DFT results

compound & symmetry & system & functional & remark & result \\
\hline
the gas-phase dissociation SnMeI⁻ → SnI + CH3⁻ & - & - & ωB97M-V//ωB97X-D3(BJ) & not checked against measurements & dissociation energy at 0 K 3.64 eV \\
oxygen-deficient wurtzite Zn$_{0.67}$Mg$_{0.33}$O (4.17% of O sites vacant, no charge compensation) & - & stress-free, one quasi-random Zn32Mg16O46 cell & r2SCAN meta-GGA & not checked against measurements & static dielectric constant perpendicular to c at fixed strain 7.94; κ$_{33}$ (static, fixed strain) 8.96 \\
diamond cubic Si & Fd-3m & B on Si's site next to Pt on Si's site, charge 0, Cs but nearly C3v symmetry & RPBE at r2SCAN's lattice & - & average B–Si bond length (3 bonds of the defect B, 64-site supercell, single k-point) 2.079 angstrom \\
pristine iridium (111) substrate & - & surface Ir atom (bonded to H and 9 Ir; 0.1 Å above the adsorbate-free surface's top heavy atom) beside intact adsorbed GaMe3, coverage 0.98 per nm² & RPBE ΔSCF on r2SCAN+rVV10 geometries & its lab check passed, but had no case like this; at best metastable, as a reacted form is lower & Ir 4f7/2 binding energy (referenced to the Fermi level, calibrated to one measured line) 60.52 eV; Ir 4f7/2 chemical shift referenced to the substrate's own Ir 4f7/2 line -0.29 eV \\
gaseous Cr(acac)3 & - & name: tris(acetylacetonato)chromium & binary-encounter-Bethe (BEB) theory on Hartree-Fock orbitals with an ωB97M-V threshold & not checked against measurements; its ionization threshold is unsure; Hartree-Fock's electronic state may differ from DFT's & peak electron-impact total ionization cross section (TICS) 44.9 Å²; peak position of the electron-impact ionization cross section 84 eV \\
free pair of neutral lanthanum and lutetium atoms & - & lowest electronic state found, head-on collision, by centre-of-mass energy & scalar-relativistic MP2 & not checked against measurements & minimum internuclear distance at a collision energy of 1 eV 2.093 angstrom; minimum internuclear distance at a collision energy of 100 eV 1.246 angstrom; minimum internuclear distance at a collision energy of 300 eV 0.994 angstrom; minimum internuclear distance at a collision energy of 1000 eV 0.745 angstrom \\
free pair of neutral hydrogen and carbon atoms & - & lowest electronic state found, spin-unrestricted & scalar-relativistic LDA & unlike r2SCAN's & net unpaired electron count at an internuclear distance of 0.6 Å 1; net unpaired electron count at an internuclear distance of 0.7 Å 1; net unpaired electron count at an internuclear distance of 0.8 Å 1 \\
clean (0001) surface of ruthenium & - & full inhibitor layer of C6H6 (bound by C6H6 → C6H6*), 1.57 nm² cell, 2.5 molecules per nm² & r2SCAN+rVV10 & - & mean carbon-ruthenium bond length to the surface 2.24 angstrom; mean Bader charge summed over the atoms of a molecule's largest adsorbed fragment -0.59 e; change in cell dipole moment relative to the uninhibited surface, positive with the positive end outward 1.38 e Å \\
As-doped wurtzite Al$_{0.67}$Sc$_{0.33}$N (2.08% anion substitution) & - & stress-free, one quasi-random Al32Sc16N47As cell & r2SCAN+rVV10 & - & static dielectric constant perpendicular to c at fixed strain 9.73; κ$_{33}$ (static, fixed strain) 13.43 \\
low quartz (SiO$_{2}$) & - & O-site F, net spin 0 μB at charge +1 and 1 μB at charge 0 & HISS & one charge is never the lowest (negative U); one vibration describes it poorly; such barriers missed their lab check, and real ones can be far lower & classical h⁺ capture barrier (CCD curve crossing, q$_{initial}$ = 0) 2.26 eV \\
non-crystalline Ga$_{2}$O$_{3}$ & - & Ga atom (bonded to 5 O at 1.87 to 2.02 Å), defect-free, quenched sample 3 & r2SCAN with semicore states & such values missed their lab check; a learned potential made the glass & ⁷¹Ga QCC (C_Q) 7.0 MHz \\
antiparallel PtS$_{2}$ bilayer undergoing an interlayer translation from the AbC AcB to the AbC BaC registry & - & at -2% biaxial strain, sites lettered from the bottom, anions in capitals & optB86b-vdW & not checked against measurements & unit-cell parameter frozen at the single-layer value for the imposed strain 3.473 angstrom; change in the electrostatic potential offset (upper vacuum plateau minus lower) -194.7 mV; switchable 2D polarisation (half the magnitude of the change in vertical dipole per unit area) 0.862 pC/m; 2D elastic stiffness constant C$_{11}$ of the monolayer 90.0 N/m; 2D elastic stiffness constant C$_{12}$ of the monolayer 29.3 N/m \\
180° domain wall parallel to (21-30) in GaN (wurtzite, P6_3mc) & - & an IDB* with a kink every 2½ cells, whose step moves those kinks, at -4% biaxial strain across the polar axis & r2SCAN+rVV10 & this method missed its lab check & dilation across the domain wall 5 pm \\
ZrSiO4 & I41/amd & F on O's site, in the growth that favours it most, with chemical potentials relative to the elements of -4.46 eV for F and -4.53 eV for O & r2SCAN with HSE06 band edges & not checked against measurements & formation energy E$_{f}$ of the defect with charge +1 for a Fermi level at the top of the valence band -3.31 eV; formation energy E$_{f}$ of the defect with charge -1 for a Fermi level at the top of the valence band 7.49 eV; formation energy (E$_{F}$ = E$_{g}$/2) -0.09 eV \\
single Cl-for-O substitution in a low-density model of amorphous InGaZnO$_{4}$ at 4.75 g/cm³ & - & at an O site originally bonded to Ga at 1.80 Å, Zn at 1.91 Å, Zn at 2.10 Å, Fermi level at the conduction band minimum, against ½Cl2 and ½O2 & r2SCAN meta-GGA & a learned potential made the glass; not checked against measurements; one site in one model & formation energy in charge state +1 0.87 eV \\
substitutional H on an O site in amorphous gallium zinc oxide (Ga/Zn = 1/2) & - & charge +1, with H bonded to Ga at 1.71 Å, Ga at 1.74 Å, and 2.56 Å from the nearest O & r2SCAN meta-GGA & a learned potential made the glass; this method's wavenumbers just missed their lab check & highest harmonic wavenumber of H 1557 cm^-1; Bader net charge on hydrogen -0.47 e \\